Task: estimate the r2SCAN meta-GGA result for cubic Sr2ZnGa intermetallic (space group Fm-3m, no. 225).
Answer: real part of the dielectric constant at a wavelength of 633 nm -5.7 and ε″(633 nm) 14

Task: estimate the r2SCAN meta-GGA result for K3Ho(PO4)2 (space group P21/m).
Answer: O 2p orbital occupancy per atom 5.1 and occupied O 2p band center relative to the valence band maximum -2.41 eV